First-principles data

## ordered Ba4As2Se0.5S0.5 in F-43m, cubic
r²SCAN+D3(BJ) results
remark: doubtful: it includes the strain energy of another functional's geometry
energy of mixing from Ba4As2S and Ba4As2Se in the Fd-3m structure: 0.751 meV/atom